crystal & symmetry & theory & result & experiment \\
\hline
LiOH·H2O & C2/m & r2SCAN meta-GGA & density 1.55 g/cm³; energy relative to competing phases -18 meV per atom & density = 1.51 g/cm³ (293 K) \\
CoNiAl2 & Fm-3m & GGA-PBE & theoretical band gap 0.00 eV & - \\
Al$_{3}$O$_{4}$F & Cc, #9 & r2SCAN+rVV10 & G 126 GPa; Young's modulus of elasticity 314 GPa & - \\
ordered Rb$_{0.5}$K$_{0.5}$TcCl$_{3}$ & Fm$\bar{3}$m, #225 & r2SCAN meta-GGA & net magnetic moment μ 0.00 Bohr magnetons per atom & - \\